CaScAu2 (P4/mmm, tetragonal)
functional: DFT (r2SCAN)
reflectivity (450 nm): 37 %
reflectivity (550 nm): 32 %
reflectivity (633 nm): 46 %
reflectivity (650 nm): 53 %

CaZrSb (I4/mmm, tetragonal)
functional: r2SCAN+rVV10
reflectivity (450 nm): 35 %
reflectivity (550 nm): 35 %
reflectivity (633 nm): 36 %
reflectivity (650 nm): 36 %

ZrRhIrPt (Pmmm)
functional: DFT (r2SCAN)
reflectivity (450 nm): 59 %
reflectivity (550 nm): 49 %
reflectivity (633 nm): 49 %
reflectivity (650 nm): 50 %

Mg4In5Sn2 (P2/m)
functional: DFT (r2SCAN)
reflectivity (450 nm): 76 %
reflectivity (550 nm): 83 %
reflectivity (633 nm): 86 %
reflectivity (650 nm): 86 %

LaCu6Ge2 (P4/mmm, tetragonal)
functional: DFT (r2SCAN)
reflectivity (450 nm): 51 %
reflectivity (550 nm): 59 %
reflectivity (633 nm): 61 %
reflectivity (650 nm): 62 %

BaAgIn2Sn (I4mm)
functional: DFT (r2SCAN)
reflectivity (450 nm): 63 %
reflectivity (550 nm): 56 %
reflectivity (633 nm): 62 %
reflectivity (650 nm): 62 %

YPdGa2Al (I-4m2, tetragonal)
functional: DFT (r2SCAN)
reflectivity (450 nm): 45 %
reflectivity (550 nm): 46 %
reflectivity (633 nm): 50 %
reflectivity (650 nm): 51 %

RhTa3S6 (P6_322, hexagonal)
functional: DFT (r2SCAN)
reflectivity (450 nm): 34 %
reflectivity (550 nm): 30 %
reflectivity (633 nm): 30 %
reflectivity (650 nm): 32 %

RuIrZnSn (F-43m)
functional: DFT (r2SCAN)
reflectivity (450 nm): 42 %
reflectivity (550 nm): 48 %
reflectivity (633 nm): 44 %
reflectivity (650 nm): 43 %

ScZrIr (Pnma, orthorhombic)
functional: DFT (r2SCAN)
reflectivity (450 nm): 45 %
reflectivity (550 nm): 44 %
reflectivity (633 nm): 48 %
reflectivity (650 nm): 47 %

Zn4In (Cmcm, orthorhombic)
functional: DFT (r2SCAN)
reflectivity (450 nm): 88 %
reflectivity (550 nm): 87 %
reflectivity (633 nm): 85 %
reflectivity (650 nm): 85 %

Y6InSe3S2 (C2/m, monoclinic)
functional: DFT (r2SCAN)
reflectivity (450 nm): 31 %
reflectivity (550 nm): 38 %
reflectivity (633 nm): 45 %
reflectivity (650 nm): 47 %

ScZr (Cmcm, orthorhombic)
functional: DFT (r2SCAN)
reflectivity (450 nm): 58 %
reflectivity (550 nm): 61 %
reflectivity (633 nm): 57 %
reflectivity (650 nm): 57 %

YZrNi4 (F-43m, cubic)
functional: DFT (r2SCAN)
reflectivity (450 nm): 54 %
reflectivity (550 nm): 65 %
reflectivity (633 nm): 70 %
reflectivity (650 nm): 70 %

Zn5Ga2Al (Pbam, orthorhombic)
functional: DFT (r2SCAN)
reflectivity (450 nm): 87 %
reflectivity (550 nm): 83 %
reflectivity (633 nm): 79 %
reflectivity (650 nm): 79 %

Y6RhGa2 (P-62m, hexagonal)
functional: DFT (r2SCAN)
reflectivity (450 nm): 42 %
reflectivity (550 nm): 43 %
reflectivity (633 nm): 48 %
reflectivity (650 nm): 48 %

Hf3GeB (Cmcm, orthorhombic)
functional: DFT (r2SCAN)
reflectivity (450 nm): 39 %
reflectivity (550 nm): 49 %
reflectivity (633 nm): 50 %
reflectivity (650 nm): 49 %

Nb2MnRu (P4/mmm, tetragonal)
functional: DFT (r2SCAN)
reflectivity (450 nm): 59 %
reflectivity (550 nm): 61 %
reflectivity (633 nm): 56 %
reflectivity (650 nm): 56 %

Sc3Cu6Ga5 (Immm, orthorhombic)
functional: DFT (r2SCAN)
reflectivity (450 nm): 46 %
reflectivity (550 nm): 52 %
reflectivity (633 nm): 60 %
reflectivity (650 nm): 61 %

Y2Ni2Zn (Immm, orthorhombic)
functional: DFT (r2SCAN)
reflectivity (450 nm): 56 %
reflectivity (550 nm): 55 %
reflectivity (633 nm): 54 %
reflectivity (650 nm): 55 %

Zn4Ga3Al (C2/m, monoclinic)
functional: DFT (r2SCAN)
reflectivity (450 nm): 82 %
reflectivity (550 nm): 81 %
reflectivity (633 nm): 81 %
reflectivity (650 nm): 81 %

Sr2Au2Sb (Immm)
functional: r2SCAN+rVV10
reflectivity (450 nm): 52 %
reflectivity (550 nm): 51 %
reflectivity (633 nm): 46 %
reflectivity (650 nm): 46 %

Cu4AlSi (Cmcm, orthorhombic)
functional: DFT (r2SCAN)
reflectivity (450 nm): 56 %
reflectivity (550 nm): 63 %
reflectivity (633 nm): 61 %
reflectivity (650 nm): 62 %

La4Ni3Pd (Pmm2, orthorhombic)
functional: DFT (r2SCAN)
reflectivity (450 nm): 52 %
reflectivity (550 nm): 55 %
reflectivity (633 nm): 57 %
reflectivity (650 nm): 57 %